Computed values

Formula & Symmetry & System & Functional & Remark & Result \\
\hline
bare Mo(110) surface & - & surface Mo atom (bonded to 10 Mo, and to Cl of the adsorbate; level with the adsorbate-free surface's top heavy atom; one of 4 alike) beside reacted TiCl4 (split into Cl2Ti (on Mo) and 2 × Cl (on Mo)), areal coverage of 0.89 per square nanometer & PBEsol ΔSCF on r²SCAN+rVV10 geometries & its lab check passed, but had no case like this; other products may be lower & Mo 3d5/2 core-electron binding energy (CEBE) from EF on a scale anchored to one measured line 227.73 eV; EB(Mo 3d5/2) − EB(substrate Mo 3d5/2) -0.17 eV \\
an isolated pair of neutral Ir and Pt atoms & - & lowest electronic state found, relative to the separate atoms & scalar-relativistic Hartree-Fock & not checked against measurements & interatomic potential at 1 Å 319.9 eV \\
neutral Sr atom interacting with a neutral Rh atom in vacuum & - & lowest electronic state found, head-on collision, vs. center-of-mass energy & scalar-relativistic r²SCAN & not checked against measurements & r_min at 1000 eV 0.665 angstrom; r_min at 3000 eV 0.4721 angstrom \\
β-Si3N4 & - & chromium replacing silicon, total magnetic moment 2 μB for q = 0 and 3 μB for q = -1 & HSE06 & such values missed their lab check & photoluminescence linewidth at 0 K for recombination of a conduction-band electron with the defect in charge state 0 0.62 eV; spectral width of the emission at T = 0 K (h⁺ capture, initial q = -1) 0.61 eV \\
chlorine-covered germanium (001) 2×1 surface & - & neutral Si atom on Ge's site, lateral cell area of 1.28 nm² & rev-vdW-DF2//r²SCAN+rVV10 & r2SCAN+rVV10 missed its lab check & energy of the atom in the sixth layer relative to the ninth layer 0.00 eV \\
H2O2/cubic TaN(100) adsorption system (bare surface, distorted) & - & coverage 0.65 per nm², reacted: split into 2 × OH (on Ta), 1 O-O bond opened & r²SCAN+rVV10 & this method missed its lab check; the thin slab distorts; the surface is metastable, as it has a lower form; other products may be lower & reactive adsorption energy relative to the gas-phase molecule (negative = exothermic) -7.20 eV \\
elementary step CH2CH* + * → C2H2* + H* on Rh(211) & - & - & optB88-vdW//rev-vdW-DF2 & not checked against measurements & ΔE of reaction with adsorbates at infinite separation -0.36 eV \\
initially bare Cu(100), after adsorbing 1.0 H per nm² & - & removal of one surface atom as CuH(g), 1.01 nm² cell & rev-vdW-DF2//r²SCAN+rVV10 & not checked against measurements; an upper bound & E_rem, lowest value among the sites found, any ligands sourced from the surface 3.60 eV \\
slab model of the orthorhombic Pca21 HfO2 (011) surface (free-standing, 8 cation layers) & - & c-axis polarization, 1 H2O added to each side of the slab, in-plane cell area 37 Å² & r²SCAN+rVV10 & this method missed its lab check; includes the effect of the field from its faces' net charge; rough, as the bare film leaves this phase & energy of adsorption on the initially bare film, per H2O (negative when energetically favoured) -1.295 eV \\
amorphous In-Ga-Zn-O (In:Ga:Zn = 2:1:3) & - & O atom (bonded to 1 In, 1 Ga and 2 Zn; 3.47 Å from the defect) at interstitial H (charge +1; as a hydroxyl; nearest metals In at 2.3 Å, Zn at 2.5 Å, In at 2.6 Å, Zn at 3.0 Å and In at 3.1 Å) & r²SCAN & not checked against measurements; a learned potential made the glass; without the cell's charged background, about 0.2 eV higher per unit of positive charge; with the core hole its sign may differ & O 1s binding energy shift in the initial-state approximation, relative to the O mean in the pristine film -0.12 eV; initial-state O 1s core-level binding energy shift relative to the same atom in the defect-free structure -0.06 eV \\
an isolated pair of neutral P and Cl atoms & - & lowest electronic state found, relative to the separate atoms & scalar-relativistic LDA & not checked against measurements & interatomic potential at 0.15 Å 9208.3 eV; interatomic potential at 0.2 Å 5307.9 eV; interatomic potential at 0.25 Å 3333.7 eV; interatomic potential at 0.3 Å 2260.3 eV; interatomic potential at 0.35 Å 1640.7 eV; interatomic potential at 0.4 Å 1193.7 eV \\
Lu4PdGa12 & Im-3m & crystal structure from r2SCAN & PBEsol + Boltzmann transport with a constant mean free path & not checked against measurements & [ρ(B) − ρ(0)]/ρ(0) (orbital, B ⊥ J, mean of three axes, Bλ = 100 T nm) 8.3 %; [ρ(B) − ρ(0)]/ρ(0) (orbital, B ⊥ J, mean of three axes, Bλ = 1000 T nm) 210 %; orbital Δρ/ρ (B ∥ I, three-axis average, Bℓ = 100 T nm) 5.2 %; orbital Δρ/ρ (B ∥ I, three-axis average, Bℓ = 1000 T nm) 46 % \\